Task: estimate the PBEsol on HSE06 bands + spin-orbit coupling result for tetragonal ordered Sc0.25In0.25Al0.5N (P-4m2, tetragonal) (P = 7.5 GPa).
Answer: isotropically averaged electron mobility μe at room temperature 620.0 cm²/Vs, basal-plane electron mobility at room temperature 602.4 cm²/Vs, μn (∥ c, T = 300 K) 655.1 cm²/Vs, directionally averaged hole mobility at room temperature 34.16 cm²/Vs, μh (⊥ c, 300 K) 38.99 cm²/Vs and hole mobility parallel to c at room temperature 24.51 cm²/Vs

Task: estimate the PET-OMAD-S (machine-learned potential) result for cubic PtAlSi (F-43m, cubic).
Answer: atomic volume 16.2 Å^3/atom

Q: What does PET-MAD-S 1.6 (machine-learned potential) give for Hg4Se3Te (R3m) (-2.4% biaxial strain in the (11-20) plane)?
A: The strain energy is 7.164 meV atom⁻¹ and the half-trace of the in-plane stress tensor (compression negative) is -1.552 GPa.

Q: What does LDA give for monoclinic Te4Sb3AsBr4 (Cm, monoclinic) (at the lattice parameters of Te4Sb3AsI4)?
A: The wavenumber of the lowest-lying optical phonon at the Brillouin zone centre (negative if imaginary) is 39.88 cm⁻¹.

Task: estimate the LDA result for orthorhombic GaTaO4 (Cmmm, orthorhombic).
Answer: electron band mass 0.62 m₀

Task: estimate the HSE12s result for tetragonal MgZrZn (P4/nmm, tetragonal) (+3.6% (001) biaxial strain).
Answer: atomic volume 19.9 Å^3/atom

Q: What does PET-OMat-S (machine-learned potential) give for 4H-ZnS (P63mc)?
A: The average lattice thermal conductivity at room temperature is 26.94 W/m·K, the lattice contribution to the thermal conductivity normal to the c axis at room temperature is 28.02 W/m·K, the lattice contribution to the c-axis thermal conductivity at room temperature is 24.80 W/m·K and the average lattice thermal conductivity of the isotopically pure crystal at room temperature is 29.18 W/m·K.
In experiments on ZnS (cubic, F-43m), the thermal conductivity is 27 W/(m K) (single crystal, undoped). In experiments on ZnS (sphalerite, F-43m), the thermal conductivity is 26.6 W/(m K). In experiments on ZnS (wurtzite, P63mc), the thermal conductivity is 27 W/(m K) (in the basal plane).

Q: What does HSE06 give for monoclinic CsTlCu2Br2Cl2 (C2, monoclinic) (remark: doubtful: it relaxed to a cell whose proportions differ from the given one's by over 8%)?
A: The formation enthalpy is -1.07 eV per atom.

Task: estimate the r2SCAN result for tetragonal RuTiAl (I4mm, tetragonal).
Answer: magnetization M 0.32 μ_B/atom

Q: What does PBEsol give for KNCO (R3m)?
A: The εs is 4.1.

Task: estimate the mBEEF result for hexagonal MgB2 (-3% [11-20] uniaxial strain).
Answer: density of states within about 0.2 eV of the Fermi energy 0.207 states/eV per atom, mean Fermi speed 8.799 10⁵ m/s and applied uniaxial stress (σ > 0 for tension) -11.94 GPa

Q: What does LDA give for monoclinic NiSbAs (P2_1/c, monoclinic) (remark: doubtful: it includes the strain energy of another functional's geometry)?
A: The formation enthalpy is -0.24 eV per atom.

Q: What does PBEsol give for hexagonal WVN2 (P-6, hexagonal)?
A: The density is 11.82 g cm⁻³, the mean nearest-neighbour distance is 2.101 angstrom, the length of lattice vector a is 4.834 angstrom, the c is 5.473 angstrom and the average of the 6 shortest interatomic distances from the W site is 2.128 angstrom.

Task: estimate the HSE12 result for tetragonal SrCaSi (P4_2/mmc, tetragonal).
Answer: computed smallest valence-to-conduction band gap at the same k-point 0.790 eV

Task: estimate the LAK result for cubic PtZnAgSb (F-43m, cubic).
Answer: density of states within about 0.2 eV of the Fermi energy 0.472 states/eV per atom and mean Fermi speed 5.566 10⁵ m/s

Q: What does rVV10 give for SiH3Br (Cmc21) (at 4 GPa)?
A: The computed E_gap is 4.00 eV.